the aqueous conversion of [TeF2(OH)2] (seesaw, singlet) to [TeF2(OH)2(H2O)] (square pyramidal, singlet) (balanced by liquid water) was studied in LC-ωPBE-D3(BJ)/SMD//B3LYP-D4 with no outer waters (remark: not checked against measurements), where its standard Gibbs energy change (ΔG°, 25 °C) equals 12.4 kJ mol⁻¹.

As on C's site at the quadruple Shockley stacking fault (4,4) on (0001) in SiC [P63mc] (4H polytype, Zhdanov numbers counted towards the Si face, charge +1) was studied in r²SCAN (VASP), where its Bader charge on As at the site closest to the fault plane equals -1.9 e, its d_min(As–Si) at the site closest to the fault plane equals 2.191 Å, its off-center displacement of As at the site closest to the fault plane equals 0.01 Å, its Bader charge on As in the bulk-like region far from the fault equals -1.9 e, its shortest As–Si bond length far from the fault equals 2.195 Å and its off-center displacement of As far from the fault equals 0.04 Å.

ZrO₂:Mg (Pca2₁, 3.12% cation-site substitution, 1.56% of O sites vacant for charge balance) ((001) film, 0% biaxial strain, Zr₃₁MgO₆₃ SQS cell, single domain, axis 1 = long axis, axis 3 ∥ P (fluorite reference)) was studied in PBEsol (remark: not checked against measurements), where its elastic stiffness constant C44 equals 76 GPa, its elastic stiffness constant C55 equals 75 GPa and its elastic stiffness constant C66 equals 110 GPa.

CH₃NCH₂(a) → CH₃N(a) + CH₂(a) at the Si-terminated CoSi₂(111) surface was studied in harmonic transition-state theory on optB88-vdW//rev-vdW-DF2 (remark: the same calculation in rev-vdW-DF2 missed its lab check on barriers), where its log10 of the rate constant of the forward reaction in s⁻¹ at 200 °C equals 3.2, its log10 of the rate constant of the forward reaction in s⁻¹ at 300 °C equals 5.0, its log10 of the rate constant of the forward reaction in s⁻¹ at 400 °C equals 6.3, its log10 of the reverse rate constant in s⁻¹ at 300 °C, per site at unit coverages equals 5.3 and its log10 of the reactive sticking coefficient at 300 °C equals -1.0.

The reaction CoCp(CO)2 → Co(C5H5)(CO)* + CO* (CoCp(CO)2 = dicarbonyl(cyclopentadienyl)cobalt) at a full inhibitor layer of aniline (bound by aniline → C6H6N* + ½ H2; 1.9 per nm²), less one molecule per cell, on clean (0001) surface of ruthenium (1.57 nm² of surface per supercell) was studied in optB88-vdW//r²SCAN+rVV10 (remark: not checked against measurements), where its ETS relative to the separated reactants equals -3.05 eV, its activation barrier from the adsorbed state equals 0.26 eV and its energy of the adsorbed products relative to the separated reactants equals -3.78 eV.

polar orthorhombic (Pca21) Hf0.5Zr0.5O2 with Al on 12.5% of the cation sites and F on 6.25% of the anion sites (stress-free, one quasi-random Hf14Zr14Al4O60F4 cell) was studied in PBEsol (remark: not checked against measurements; a more distorted form of the stress-free polar phase is lower), where its lattice constant a equals 5.260 Å, its unit-cell parameter b equals 4.988 Å and its unit-cell parameter c equals 5.050 Å.

Ca-doped monoclinic HfO₂ (P21/c) with Ca on 6.25% of cation sites and charge-compensating vacancies on 3.12% of O sites (on a (001) polar-phase template at 0% epitaxial strain, in its own energetically favored orientation, one Hf₃₀Ca₂O₆₂ quasirandom configuration) was studied in LDA (remark: not checked against measurements), where its orientationally averaged static dielectric constant, clamped cell equals 16.9, its out-of-plane static permittivity at fixed strain, long axis along the film normal and twofold axis in plane equals 14.5, its mean high-frequency relative permittivity equals 4.87, its smallest principal static relative permittivity, strain-clamped equals 14.3, its intermediate principal static κ at fixed strain equals 18.0 and its largest principal static εr at constant strain equals 18.3.

the fcc Ir(111) / 2 atomic planes of bcc Ta(110) / fcc Ir(111) junction (listed from the bottom up, matched at 6:5:6 surface cells, strained by up to 0.9%, each crystal's close-packed rows turned from the last one's by 19° then 19°, the two leads twinned) was studied in r²SCAN (remark: an idealized interface), where its electrons lost per unit area by the lower Ir (Bader analysis, negative if gained) equals -6.7 e/nm², its net charge per unit area of the Ta from Bader analysis equals 13.5 e/nm² and its Bader charge transfer per unit area, top Ir (positive when this Ir donates electrons) equals -6.8 e/nm².

the reaction Al(N(CH3)2)Cl* → Al(N(CH3)2)* + Cl* on Al-terminated Al3Ti(110) was studied in rev-vdW-DF2 (remark: this method missed its lab check; the top lies below the separated reactants or products), where its forward barrier Ea,fwd, referenced to the adsorbed reactant equals 0.84 eV.

Within ωB97M-V//ωB97X-D3(BJ), the gas-phase dissociative electron attachment e⁻ + MoO2Cl2(py) → MoOCl2(py)⁻ + O (py: pyridine) (remark: not checked against measurements; spin-contaminated) is found to have a thermochemical onset at 0 K of 3.71 eV.

Within HSE06 on r²SCAN+rVV10 cells, organosilicate glass (SiCOH) with CH2 as a quarter of its bridges (remark: the glass is a bond-switching model) is found to have a calculated band gap including tail states of 6.34 eV.

Within RPBE, θ-TaN(0001) with a full layer of NH in the next N sites and adsorbed OH (molecular adsorbate, areal density 1.12 nm⁻²) (remark: an idealized termination; at best metastable, as a reacted form is lower in r2SCAN+rVV10; a bond of the surface opens) is found to have a min. d(O–Ta), adsorbate O to surface Ta of 1.99 Å.

the aqueous oxidation of the Ge-Si bond of Ge(OSiH3)2(SiH3)-SiH3 (a cluster model of SiGe under its native oxide) by peracetic acid (3 further explicit waters, etchant at 1 mol/L, an alternative to the lowest path found, one-step oxidation) was studied in ωB97M-V/C-PCM//B3LYP-D4 (remark: this method missed its lab check; ωB97M-V's barriers for Ge and SiGe are far above those from measured etch rates), where its Gibbs energy of activation at 25 °C taken as the largest increase from the reactants or any preceding minimum equals 111.6 kJ mol⁻¹.

Within PBEsol on rescaled r²SCAN geometries, the bound vacancy–oxygen pair in cubic Ag [Fm3̄m] (exposed to O₂ gas at 1 bar, equilibrium vacancy population, compound formation suppressed) (remark: not checked against measurements) is found to have a common logarithm of the equilibrium O-to-host atom ratio in solid solution at 100 °C of -10.6, a common logarithm of the equilibrium O-to-host atom ratio in solid solution at 400 °C of -7.2 and a common logarithm of the equilibrium O-to-host atom ratio in solid solution at 800 °C of -5.6.

BiScO₃ with the perovskite structure (space group R3c, zero stress, pseudocubic axes with a ≤ b ≤ c) was studied in PBEsol, where its a equals 4.070 Å, its b lattice parameter equals 4.070 Å, its c-axis length equals 4.070 Å and its Vf.u. equals 67.42 Å3.

Within r²SCAN+rVV10, monoclinic (P21/c) Hf0.5Zr0.5O2 with Sn on 37.5% of the cation sites (stress-free, one quasi-random Sn12Hf10Zr10O64 cell) (remark: the monoclinic phase is strongly distorted) is found to have a mean net Bader charge of Sn of 2.60 e, a mean net Bader charge of Hf of 2.73 e, a mean net Bader charge of Zr of 2.69 e and a mean net Bader charge of O of -1.34 e.